Calculated properties

In3La2YGa3 (Amm2) was studied in WC (remark: doubtful: it includes the strain energy of another functional's geometry), where its energy relative to the composition-weighted average of InYGa and InLaGa in their P-62m forms equals 2.860 meV atom⁻¹.